Calculated properties

SiH$_2$I on Si-terminated Mo$_3$Si(110) with 7.4 Br atoms per nm² preadsorbed, 1.35 nm² cell; RPBE//rev-vdW-DF2 (remark: the same calculation in rev-vdW-DF2 missed its lab check on clean surfaces; the layer rearranges into a higher form than its reference, and a lower one may exist); ΔE$_f$ (vs. SiH$_4$(g), HI(g), H$_2$(g)) 0.77 eV
hexagonal La2O3 (P-3m1), N on O's site, net spin 1 μB at charge +4 and 2 μB at charge +3, in a metastable form at charge +4; HSE06 (remark: may be a broken-symmetry spin state; one charge is never the lowest (negative U); such values missed their lab check); structural relaxation energy of the q = +4 state from the atomic positions of the q = +3 state 0.77 eV; Huang–Rhys factor for lattice relaxation after the charge-state change +3 → +4, evaluated in charge state +4 27; accepting-mode phonon energy ħΩ for charge state +4, along the +4/+3 configuration coordinate 21 meV; structural relaxation energy of the q = +3 state from the atomic positions of the q = +4 state 1.07 eV; Huang–Rhys factor for lattice relaxation after the charge-state change +4 → +3, evaluated in charge state +3 39; accepting-mode phonon energy ħΩ for charge state +3, along the +4/+3 configuration coordinate 22 meV